AsBeCs4P in No. 160 by HSE06 => heat of formation -0.43 eV atom⁻¹
BiCs4Cu2Sb in No. 38, neutral Cs vacancy (VCs) (16-fold site), supercell size: 32 atoms by PBEsol (remark: doubtful) => net μ_spin per cell 0.222 μ_B, maximum spin magnetic moment on a single atom 0.030 μ_B
In3Al2As2Sb3 in Cm, Cd substituting for Al (site 2 of 2), 1 in 6 by LDA (remark: doubtful: it includes the strain energy of another functional's geometry) => substitution energy 0.32 eV
barium lanthanum rhodium oxide Ba2LaRhO6 in No. 225, S incorporated on the O sublattice (SO), site fraction 1/18 by MACE-MPA-0 (machine-learned potential) => substitution energy 2.43 eV
RbLiHgF6 in P312, neutral Hg interstitial, 27-atom cell by LDA => density of states N(E) averaged over approximately EF ± 0.4 eV 0.429 states/eV per atom
S5SeTa2W in No. 8 by rVV10 => bulk modulus B0 54 GPa
ordered Zn0.5Mg0.25Cd0.25S0.75Se0.25 in No. 6 by WC => heat of formation -0.88 eV atom⁻¹
platinum palladium selenide Pt2PdSe6 in No. 162, two-dimensional crystal, 1 monolayer by PBEsol => valence band maximum below the vacuum level 5.58 eV
barium calcium sulfide Ba2CaS3 in No. 71, (0 1 0)-oriented surface, d_slab = 12.3 Å by sX-LDA => theoretical E_gap 2.64 eV
SSb2SeTe in No. 12 by rev-vdW-DF2 => average volume per atom 28.2 Å³ per atom
2H-CuO2Y in No. 194, (11-20)-oriented surface, d_slab = 8.8 Å by HSE06 => theoretical Eg^dir 3.370 eV
AuAg in P-3m1, neutral Ar interstitial, 36-atom cell, Au-rich by HSE06 (remark: doubtful: it includes the strain energy of another functional's geometry) => energy of formation 7.40 eV
Sc4Ge2O in I4/mmm, Sb substituting for Ge, 1 in 10 by r²SCAN => cell parameter a 4.152 angstrom, c 14.86 angstrom, ⟨dNN⟩ (dopant site, 9-fold coordination) 3.039 angstrom, ΔV/V (per-atom volumes) 1.110 %
niobium selenide Nb5Se4 in No. 87, Ta incorporated on the Nb sublattice (TaNb) (12-fold site), site fraction 1/15 by MS1 (remark: doubtful: the average over energy may be far from the value at the Fermi level itself, and can even change the other way) => density of states N(E) averaged over approximately EF ± 0.4 eV 0.524 states/eV per atom
intermetallic TaPt in No. 63, (1 1 0)-oriented surface, d_slab = 10.8 Å by r²SCAN => E_surf 2.21 J m-2
magnesium gallium telluride MgGa2Te4 in No. 121, (1 0 1)-oriented surface, d_slab = 10.7 Å by PBEsol => E_surf 0.35 J m-2
intermetallic VPd5 in No. 65, (0 1 0)-oriented surface, d_slab = 17.1 Å by HSE06 => magnetic moment per atom 0.28 μB per atom
AgCuCdSiS4 in I-4, Sb substituting for Cd, 1 in 4 by PBEsol+SOC (remark: doubtful: the moment doesn't fit the electron count, so bands are partly filled on this k-mesh) => net μ_spin per cell 0.654 μ_B, maximum spin magnetic moment on a single atom 0.171 μ_B, max. abs. orbital moment on a single atom 0.001 μ_B
AlB2-type titanium diboride by WC => density of states N(E) averaged over approximately EF ± 0.4 eV 0.140 states/eV per atom
intermetallic LaYPd2 in No. 123, neutral H at an interstitial site (H_i), 32-atom supercell, referenced to the pure elements by vdW-DF2 (remark: doubtful: it includes the strain energy of another functional's geometry) => energy of formation 0.09 eV
intermetallic Fe4Pd4Ni in No. 139, (0 0 1)-oriented surface, d_slab = 3.6 Å by HSE06 => theoretical E_gap 0.00 eV
HNSr in No. 62, (0 0 1)-oriented surface, d_slab = 11.1 Å by vdW-DF-cx => valence band maximum below the vacuum level 2.59 eV
intermetallic BaMgAu2Zn2 in No. 164, (10-10)-oriented surface, d_slab = 7.8 Å by r²SCAN => density of states N(E) averaged over approximately EF ± 0.2 eV 0.483 states/eV per atom
Ga8Te2Se5S in P1, Bi substituting for Te (site 2 of 2), 1 in 4 by HSE06+D3(BJ) (remark: doubtful) => net μ_spin per cell 0.000 μ_B, maximum spin magnetic moment on a single atom 0.000 μ_B